First-principles data

CdHgSSe (space group P3m1), neutral cadmium vacancy, 36 atoms per supercell; HSE06 (remark: doubtful); net μ_spin per cell 2 μB
SnGe3 (space group Pmn21), (100) facet, H-capped slab of thickness 8.4 Å; PBE; electron affinity 3.56 eV
TaNbW2Te8 (space group Pm); PET-OMat-S (machine-learned potential) (remark: doubtful: it relaxed to a cell whose proportions differ from the given one's by over 8%); Γ-point frequency of the computational cell's topmost phonon branch 238.5 1/cm
RbCl (space group R-3m), barium-for-rubidium substitution, +1% equibiaxial strain parallel to (111), Ba doping level 25%; PBE+D3(BJ) (remark: doubtful); net μ_spin per cell 0.280 μB; largest local magnetic moment (spin contribution) 0.042 μB
HfNbC2 (space group Pmmn); LDA; computed band gap 0.00 eV
costibite CoSbS, (100) facet, t_film = 3.6 Å; PBEsol; surface formation energy 0.90 J/m2
Pb5SSe2Te2 (space group R3m), (11-20) facet, t_film = 4.4 Å; MACE-MPA-0 (machine-learned potential); surface formation energy 0.15 J/m2
PdSeS (space group Pca21), (100) facet, t_film = 8.5 Å; PBEsol; mean nearest-neighbour distance 2.278 Å; distance between the top and bottom atomic planes of the slab 6.834 Å; minimum atomic pair distance r_min 2.219 Å
RhCo (space group P63/mmc), (10-10) facet, t_film = 9.0 Å; vdW-DF2; vacuum work function 4.93 eV
Hf3Fe3Pb2Ge (space group P-6); SevenNet-0 (machine-learned potential) (remark: doubtful: the cell and its end members may not have kept one structure); enthalpy of mixing ΔH_mix from the P-62m end members HfFeGe and HfFePb 29.90 meV/atom
rock-salt ScBi (space group Fm-3m), (110) surface, 12.6 Å film; PBEsol; surface formation energy 1.03 J/m2
HfTiGeSi3 (space group C2), (100) surface, 4.3 Å film; PBEsol; vacuum work function 4.16 eV